At the r2SCAN level, a (001)-oriented AgCu2TaSe4 surface (P-42m) shows a surface energy of 0.4 J/m².
At the r2SCAN level, the (111) surface of ScCo (Pm-3m) shows a surface energy of 2.0 J/m².
According to r2SCAN+rVV10, a (0001)-oriented CaZn2As2 surface (P-3m1) has a surface energy of 0.7 J/m².
At the r2SCAN level, a (011)-oriented PbBi16Mg7O48 surface (Fmmm) shows a surface energy of 1.1 J/m².